DFT results

wurtzite AlN [P6₃mc], germanium–scandium complex (Ge_Al–Sc_Al), charge 0, spin 1/2, about C1 symmetry, nucleus: N with 3 Al at 1.88 to 1.92 Å and 1 Ge at 1.93 Å, 1.93 Å from the atom with the most spin by PBEsol on HSE06 geometries (remark: this charge is never the stable one) -> isotropic hyperfine parameter A_iso of ¹⁴N 53.7 MHz, ¹⁴N dipolar HFCC A_dip (A∥ = A_iso + 2A_dip) 4.29 MHz, ¹⁴N NQCC 1.65 MHz, Voronoi spin population of the atom 0.103 electrons
β-Si₃N₄ [P6₃/m], germanium–silicon complex (Ge_Si–Si_N), charge +2, spin 1/2, on the N site with 3 Si at a mean 1.74 Å, about Cs symmetry, nucleus: N with 3 Si at 1.73 Å, 5.39 Å from the atom with the most spin, mean of 2 alike by hybrid DFT (HSE06) -> isotropic hyperfine parameter A_iso of ¹⁴N 1.17 MHz, ¹⁴N dipolar HFCC A_dip (A∥ = A_iso + 2A_dip) 0.28 MHz, ¹⁴N NQCC -2.33 MHz, EFG asymmetry (Vxx − Vyy)/Vzz 0.08, Voronoi spin population of the atom 0.005 electrons, p-projected spin magnetization within the atom's PAW sphere 0.003 electrons